With PET-OMAD-S (machine-learned potential), we obtain for L12 Tl<sub>3</sub>Y a polycrystalline longitudinal sound velocity of 2.678 km s⁻¹, a polycrystalline transverse sound velocity of 1.357 km s⁻¹ and an elastic Debye temperature θ<sub>D</sub> of 153.7 K.
With DFT (PBEsol), we obtain for InMn<sub>2</sub>Ge (space group P4/mmm) a polycrystalline longitudinal sound velocity of 4.982 km s⁻¹, a polycrystalline transverse sound velocity of 2.706 km s⁻¹ and an elastic Debye temperature θ<sub>D</sub> of 371.6 K.
With PET-MAD-S 1.6 (machine-learned potential), we obtain for AlPdCuZr (space group F-43m) a polycrystalline longitudinal sound velocity of 5.045 km s⁻¹, a polycrystalline transverse sound velocity of 2.246 km s⁻¹ and an elastic Debye temperature θ<sub>D</sub> of 300.7 K.
With PET-OMat-S (machine-learned potential), we obtain for filled β-cristobalite-type TaCsN<sub>2</sub> a polycrystalline longitudinal sound velocity of 4.743 km s⁻¹, a polycrystalline transverse sound velocity of 2.177 km s⁻¹ and an elastic Debye temperature θ<sub>D</sub> of 258.8 K.
Calculations on AlZr<sub>2</sub>B<sub>6</sub> (space group R-3m) with DFT (PBEsol) yield a polycrystalline longitudinal sound velocity of 9.636 km s⁻¹, a polycrystalline transverse sound velocity of 6.069 km s⁻¹ and an elastic Debye temperature θ<sub>D</sub> of 934.2 K.
With HSE12, we obtain for PdNiRh<sub>4</sub>La<sub>2</sub>B<sub>2</sub> (space group I4/mmm) a polycrystalline longitudinal sound velocity of 5.158 km s⁻¹, a polycrystalline transverse sound velocity of 2.553 km s⁻¹ and an elastic Debye temperature θ<sub>D</sub> of 345.3 K.
Calculations on AlCuAuZr (space group F-43m) with MACE-MPA-0 (machine-learned potential) yield a polycrystalline longitudinal sound velocity of 4.351 km s⁻¹, a polycrystalline transverse sound velocity of 1.920 km s⁻¹ and an elastic Debye temperature θ<sub>D</sub> of 251.7 K.
With DFT (PBEsol), we obtain for Sr2Br3Cl (space group P-4m2) a polycrystalline longitudinal sound velocity of 3.453 km s⁻¹, a polycrystalline transverse sound velocity of 1.646 km s⁻¹ and an elastic Debye temperature θ<sub>D</sub> of 174.8 K.
With DFT (PBEsol), we obtain for ZnCuAgSiTe<sub>2</sub>Se<sub>2</sub> (space group P1) a polycrystalline longitudinal sound velocity of 3.960 km s⁻¹, a polycrystalline transverse sound velocity of 1.981 km s⁻¹ and an elastic Debye temperature θ<sub>D</sub> of 227.4 K.
Calculations on GaAlNb<sub>7</sub>TaGe<sub>2</sub> (space group P1) with DFT (PBEsol) yield a polycrystalline longitudinal sound velocity of 6.035 km s⁻¹, a polycrystalline transverse sound velocity of 3.390 km s⁻¹ and an elastic Debye temperature θ<sub>D</sub> of 439.3 K.
With EAM (force field), we obtain for Ni<sub>7</sub>Au (space group Fm-3m) a polycrystalline longitudinal sound velocity of 4.907 km s⁻¹, a polycrystalline transverse sound velocity of 2.531 km s⁻¹ and an elastic Debye temperature θ<sub>D</sub> of 372.3 K.
Calculations on WMoTa<sub>2</sub>N<sub>4</sub> (space group Amm2) with DFT (PBEsol) yield a polycrystalline longitudinal sound velocity of 6.803 km s⁻¹, a polycrystalline transverse sound velocity of 3.840 km s⁻¹ and an elastic Debye temperature θ<sub>D</sub> of 584.4 K.
With PET-OMAD-S (machine-learned potential), we obtain for SnSi3Ge6 (space group Cm) a polycrystalline longitudinal sound velocity of 5.065 km s⁻¹, a polycrystalline transverse sound velocity of 2.904 km s⁻¹ and an elastic Debye temperature θ<sub>D</sub> of 338.3 K.
Calculations on Zn<sub>2</sub>PtPd<sub>3</sub>Sc<sub>4</sub> (space group Cm) with DFT (PBEsol) yield a polycrystalline longitudinal sound velocity of 4.745 km s⁻¹, a polycrystalline transverse sound velocity of 2.264 km s⁻¹ and an elastic Debye temperature θ<sub>D</sub> of 291.5 K.
With DFT (PBEsol), we obtain for AlZn<sub>2</sub>AgSr (space group Imm2) a polycrystalline longitudinal sound velocity of 4.013 km s⁻¹, a polycrystalline transverse sound velocity of 2.011 km s⁻¹ and an elastic Debye temperature θ<sub>D</sub> of 245.3 K.
Calculations on CuMgZnAlS4 (space group I-4) with DFT (PBEsol) yield a polycrystalline longitudinal sound velocity of 5.918 km s⁻¹, a polycrystalline transverse sound velocity of 2.944 km s⁻¹ and an elastic Debye temperature θ<sub>D</sub> of 366.0 K.